Simulation summary

Within ωB97M-V/SMD//B3LYP-D4, the aqueous reaction HF + Si(OH)2(OSiH3)2 → H2O + SiF(OH)(OSiH3)2 (undissociated molecules at 1 mol/L in pure water, no explicit solvent) (remark: checked against only a few measurements; the continuum hydrates HF too weakly) is found to have a reaction Gibbs energy Δ<sub>r</sub>G at 25 °C of -30.9 kJ mol⁻¹ and a ΔE<sub>rxn</sub> (electronic) of -40.3 kJ mol⁻¹. Within PBE0-D3(BJ)/SMD//B3LYP-D4, HF + Ga(OH)<sub>2</sub>(OGaF(OH)(H<sub>2</sub>O))(H<sub>2</sub>O) → GaF<sub>2</sub>(OH)(H<sub>2</sub>O) + Ga(OH)<sub>3</sub>(H<sub>2</sub>O) in aqueous solution (un-ionized molecules at 1 M in pure water, without explicit solvation) (remark: checked against only a few measurements; the continuum hydrates HF too weakly) is found to have a reaction Gibbs energy Δ<sub>r</sub>G at 25 °C of 5.8 kJ mol⁻¹. the reaction HCl + SiF(NH<sub>2</sub>)<sub>2</sub>(NHSiH<sub>3</sub>) → SiH<sub>3</sub>(NH<sub>2</sub>) + SiFCl(NH<sub>2</sub>)<sub>2</sub> in aqueous solution (un-ionized molecules at 1 M in pure water, without explicit solvation) was studied in PBE0-D3(BJ)/SMD//B3LYP-D4 (remark: checked against only a few measurements), where its reaction Gibbs energy Δ<sub>r</sub>G at 25 °C equals -34.9 kJ mol⁻¹. the reaction HF + Si(GeH<sub>3</sub>)(SiH<sub>3</sub>)<sub>2</sub>(SiH<sub>2</sub>OH) → SiH<sub>2</sub>F(OH) + SiH(GeH<sub>3</sub>)(SiH<sub>3</sub>)<sub>2</sub> in aqueous solution (un-ionized molecules at 1 M in pure water, without explicit solvation) was studied in PBE0-D3(BJ)/SMD//B3LYP-D4 (remark: checked against only a few measurements; the continuum hydrates HF too weakly), where its reaction Gibbs energy Δ<sub>r</sub>G at 25 °C equals -113.3 kJ mol⁻¹. Within DLPNO-CCSD(T)/CBS//B3LYP-D4 plus ωB97M-V/SMD solvation, the reaction HF + Si(OH)<sub>2</sub>(NH<sub>2</sub>)(OSiH<sub>3</sub>) → SiF(OH)<sub>2</sub>(NH<sub>2</sub>) + SiH<sub>3</sub>(OH) in aqueous solution (un-ionized molecules at 1 M in pure water, without explicit solvation) (remark: checked against only a few measurements; the continuum hydrates HF too weakly) is found to have a reaction Gibbs energy Δ<sub>r</sub>G at 25 °C of -31.0 kJ mol⁻¹. Within LC-ωPBE-D3(BJ)/SMD//B3LYP-D4, the reaction NH<sub>2</sub>OH + SiH<sub>2</sub>(GeH<sub>3</sub>)<sub>2</sub> → SiH<sub>2</sub>(GeH<sub>3</sub>)(ONH<sub>2</sub>) + GeH<sub>4</sub> in aqueous solution (un-ionized molecules at 1 M in pure water, without explicit solvation) (remark: checked against only a few measurements) is found to have a reaction Gibbs energy Δ<sub>r</sub>G at 25 °C of -40.5 kJ mol⁻¹. Within ωB97M-V/C-PCM//B3LYP-D4, the reaction H<sub>2</sub>O<sub>2</sub> + SnH<sub>3</sub>(GeH<sub>3</sub>) → H<sub>2</sub>O + SnH<sub>3</sub>(OGeH<sub>3</sub>) in aqueous solution (un-ionized molecules at 1 M in pure water, without explicit solvation) (remark: checked against only a few measurements) is found to have a reaction Gibbs energy Δ<sub>r</sub>G at 25 °C of -322.1 kJ mol⁻¹. the aqueous reaction Si(OH)2(OSiH3)(CH(CH3)2) + H2O → Si(OH)3(CH(CH3)2) + SiH3(OH) (un-ionized molecules at 1 M in pure water, without explicit solvation) was studied in ωB97M-V/SMD//B3LYP-D4 (remark: checked against only a few measurements), where its reaction Gibbs energy Δ<sub>r</sub>G at 25 °C equals 6.9 kJ mol⁻¹ and its ΔE<sub>rxn</sub> (electronic) equals 20.5 kJ mol⁻¹. the reaction H<sub>2</sub>O<sub>2</sub> + Ge(GeH<sub>3</sub>)<sub>3</sub>(SiH<sub>2</sub>OH) → H<sub>2</sub>O + Ge(GeH<sub>3</sub>)<sub>3</sub>(OSiH<sub>2</sub>OH) in aqueous solution (un-ionized molecules at 1 M in pure water, without explicit solvation) was studied in PBE0-D3(BJ)/SMD//B3LYP-D4 (remark: checked against only a few measurements), where its reaction Gibbs energy Δ<sub>r</sub>G at 25 °C equals -417.8 kJ mol⁻¹. the aqueous reaction HF + H8O7Si5 (SMILES O[Si]12O[SiH2]O[SiH](O[SiH2]O1)O[SiH2]O2) → H9FO7Si5 (SMILES O[SiH2]O[SiH]1O[SiH2]O[Si](O)(F)O[SiH2]O1) (undissociated molecules at 1 mol/L in pure water, no explicit solvent) was studied in PBE0-D3(BJ)/SMD//B3LYP-D4 (remark: checked against only a few measurements; the continuum hydrates HF too weakly), where its reaction Gibbs energy Δ<sub>r</sub>G at 25 °C equals -13.6 kJ mol⁻¹. Within ωB97M-V/C-PCM//B3LYP-D4, the aqueous reaction H2O2 + Si(OH)3(GeH3) → H2O + Si(OH)3(OGeH3) (undissociated molecules at 1 mol/L in pure water, no explicit solvent) (remark: checked against only a few measurements) is found to have a reaction Gibbs energy Δ<sub>r</sub>G at 25 °C of -467.1 kJ mol⁻¹. Within LC-ωPBE-D3(BJ)/SMD//B3LYP-D4, the aqueous reaction that forms 2 mol of H<sub>3</sub>PO<sub>4</sub> from 1 mol each of H<sub>2</sub>O and P(O)(OH)<sub>2</sub>(OP(O)(OH)<sub>2</sub>) (un-ionized molecules at 1 M in pure water, without explicit solvation) (remark: checked against only a few measurements) is found to have a reaction Gibbs energy Δ<sub>r</sub>G at 25 °C of -25.9 kJ mol⁻¹. the reaction H<sub>2</sub>O + In(OH)<sub>2</sub>(PH<sub>2</sub>)(H<sub>2</sub>O) → PH<sub>3</sub> + In(OH)<sub>3</sub>(H<sub>2</sub>O) in aqueous solution (un-ionized molecules at 1 M in pure water, without explicit solvation) was studied in ωB97M-V/SMD//B3LYP-D4 (remark: checked against only a few measurements), where its reaction Gibbs energy Δ<sub>r</sub>G at 25 °C equals 22.1 kJ mol⁻¹ and its ΔE<sub>rxn</sub> (electronic) equals 41.6 kJ mol⁻¹. the reaction H<sub>2</sub>O + SiH(OSiH<sub>3</sub>)<sub>3</sub> → SiH<sub>3</sub>(OH) + SiH(OH)(OSiH<sub>3</sub>)<sub>2</sub> in aqueous solution (un-ionized molecules at 1 M in pure water, without explicit solvation) was studied in DLPNO-CCSD(T)/CBS//B3LYP-D4 plus ωB97M-V/SMD solvation (remark: checked against only a few measurements), where its reaction Gibbs energy Δ<sub>r</sub>G at 25 °C equals 9.2 kJ mol⁻¹. the reaction H<sub>2</sub>O<sub>2</sub> + SiH(OH)<sub>2</sub>(GeH<sub>3</sub>) → H<sub>2</sub>O + Si(OH)<sub>3</sub>(GeH<sub>3</sub>) in aqueous solution (un-ionized molecules at 1 M in pure water, without explicit solvation) was studied in ωB97M-V/C-PCM//B3LYP-D4 (remark: checked against only a few measurements), where its reaction Gibbs energy Δ<sub>r</sub>G at 25 °C equals -445.7 kJ mol⁻¹. Within ωB97M-V/C-PCM//B3LYP-D4, the aqueous reaction between H<sub>2</sub>O and the [Al(OH)<sub>3</sub>(NH<sub>2</sub>)]⁻ anion yielding NH<sub>3</sub> and [Al(OH)<sub>4</sub>]⁻ (un-ionized molecules at 1 M in pure water, without explicit solvation) (remark: checked against only a few measurements) is found to have a reaction Gibbs energy Δ<sub>r</sub>G at 25 °C of -75.5 kJ mol⁻¹. H<sub>2</sub>O<sub>2</sub> + Zn(OH)(OZn(OH)(H<sub>2</sub>O)<sub>2</sub>)(H<sub>2</sub>O)<sub>2</sub> → Zn(OH)(OOH)(H<sub>2</sub>O)<sub>2</sub> + Zn(OH)<sub>2</sub>(H<sub>2</sub>O)<sub>2</sub> in aqueous solution (un-ionized molecules at 1 M in pure water, without explicit solvation) was studied in PBE0-D3(BJ)/SMD//B3LYP-D4 (remark: checked against only a few measurements), where its reaction Gibbs energy Δ<sub>r</sub>G at 25 °C equals 63.8 kJ mol⁻¹. the reaction HF + SiF<sub>2</sub>(SiH<sub>3</sub>)<sub>2</sub> → SiF<sub>3</sub>(SiH<sub>3</sub>) + SiH<sub>4</sub> in aqueous solution (un-ionized molecules at 1 M in pure water, without explicit solvation) was studied in ωB97M-V/C-PCM//B3LYP-D4 (remark: checked against only a few measurements), where its reaction Gibbs energy Δ<sub>r</sub>G at 25 °C equals -159.9 kJ mol⁻¹. the aqueous reaction HF + Si(OH)3(OSi(OH)2(OSi(OH)3)) → Si(OH)4 + Si(OH)3(OSiF(OH)2) (undissociated molecules at 1 mol/L in pure water, no explicit solvent) was studied in DLPNO-CCSD(T)/CBS//B3LYP-D4 plus ωB97M-V/SMD solvation (remark: checked against only a few measurements; the continuum hydrates HF too weakly), where its reaction Gibbs energy Δ<sub>r</sub>G at 25 °C equals -30.9 kJ mol⁻¹. the reaction HCl + Zr(OH)<sub>3</sub>(OZrF<sub>3</sub>) → ZrF<sub>3</sub>Cl + Zr(OH)<sub>4</sub> in aqueous solution (un-ionized molecules at 1 M in pure water, without explicit solvation) was studied in ωB97M-V/C-PCM//B3LYP-D4 (remark: checked against only a few measurements), where its reaction Gibbs energy Δ<sub>r</sub>G at 25 °C equals 0.4 kJ mol⁻¹. Within LC-ωPBE-D3(BJ)/SMD//B3LYP-D4, the aqueous reaction Si(NH2)2(OSiH3)(NHSiH3) + H2O → SiH3(NH2) + Si(OH)(NH2)2(OSiH3) (undissociated molecules at 1 mol/L in pure water, no explicit solvent) (remark: checked against only a few measurements) is found to have a reaction Gibbs energy Δ<sub>r</sub>G at 25 °C of -31.8 kJ mol⁻¹. the reaction H<sub>2</sub>O + Ga(OH)<sub>2</sub>(PH<sub>2</sub>)(H<sub>2</sub>O) → PH<sub>3</sub> + Ga(OH)<sub>3</sub>(H<sub>2</sub>O) in aqueous solution (un-ionized molecules at 1 M in pure water, without explicit solvation) was studied in PBE0-D3(BJ)/SMD//B3LYP-D4 (remark: checked against only a few measurements), where its reaction Gibbs energy Δ<sub>r</sub>G at 25 °C equals -9.1 kJ mol⁻¹. the reaction H<sub>2</sub>O + Si(OH)<sub>3</sub>(GeH<sub>3</sub>) → Si(OH)<sub>4</sub> + GeH<sub>4</sub> in aqueous solution (un-ionized molecules at 1 M in pure water, without explicit solvation) was studied in r2SCAN-D4/SMD//B3LYP-D4 (remark: checked against only a few measurements), where its reaction Gibbs energy Δ<sub>r</sub>G at 25 °C equals -108.9 kJ mol⁻¹. Within PBE0-D3(BJ)/SMD//B3LYP-D4, the reaction H<sub>2</sub>O + GeH<sub>2</sub>(GeH<sub>3</sub>)<sub>2</sub> → H<sub>2</sub> + GeH(OH)(GeH<sub>3</sub>)<sub>2</sub> in aqueous solution (un-ionized molecules at 1 M in pure water, without explicit solvation) (remark: checked against only a few measurements) is found to have a reaction Gibbs energy Δ<sub>r</sub>G at 25 °C of 11.6 kJ mol⁻¹.